## Ru (P63/mmc), cleavage through a sheet of W on Ru sites in the (0001) plane, 3.95 W per nm² or 1 per 4 primitive cells of the plane, neutral cell, cut between atomic planes 2.13 Å apart
RPBE on rescaled r²SCAN geometries results
remark: the same calculation in r2SCAN missed its lab check
change in relaxed cleavage energy per tungsten atom (energy of segregation from the crystal to the cleaved surface, negative means embrittlement): 0.22 eV
relative shift of the relaxed separation work from the pure-crystal value: 2.7 %

## Mo (Im-3m), cleavage through a sheet of W on Mo sites in the (100) plane, 2.52 W per nm² or 1 per 4 primitive cells of the plane, neutral cell, cut between atomic planes 1.58 Å apart
PBEsol on rescaled r²SCAN geometries results
remark: the same calculation in r2SCAN missed its lab check; may be of another magnetic state
change in relaxed cleavage energy per tungsten atom (energy of segregation from the crystal to the cleaved surface, negative means embrittlement): 0.40 eV
relative shift of the relaxed separation work from the pure-crystal value: 2.3 %